RPBE on rescaled r2SCAN geometries predicts that I at a vacancy trap on the Ta sublattice of tantalum nitride [P6̄m2] (I adjacent to 6 N and 8 Ta) (remark: not checked against measurements; the small cell strains the interstitial, raising its energy) has a binding energy of interstitial iodine to the vacancy excluding ZPE (positive for attraction) of 9.78 eV and an Eb(I–vacancy) for interstitial I (positive = bound, incl. r²SCAN ZPE) of 9.81 eV.